Calculated properties

compound & functional & γ_APB (cross-slip plane) [mJ/m²] & solute-induced lattice strain Δa/a [%] & site-exchange energy [eV] \\
\hline
Al3Sc alloyed with 0.8% Ta occupying Sc sites & GGA-PBE & 339 & -0.112 & 2.62 \\